Computed values

According to r2SCAN+rVV10, a wurtzite Al0.67Sc0.33N(0001) film sandwiched between Ti-terminated TiN(111) electrodes under short-circuit conditions (12 cation planes thick, ordered alloy with zigzag chains of the rarer cation, rock-salt TiN strained to fit the film, abrupt single-domain model, at the interface that the polarization points away from) (remark: not checked against measurements; the electrode is strained by up to 5.6%) has a N_contacts/A for N(film)–Ti(electrode) of 25.3 per nm², a shortest N(film)–Ti(electrode) distance of 2.22 Å, an average N(film)–Ti(electrode) bond length of 2.31 Å, a N_contacts/A for Al(film)–Ti(electrode) of 14.5 per nm², a shortest Al(film)–Ti(electrode) distance of 2.63 Å and an average Al(film)–Ti(electrode) bond length of 2.86 Å.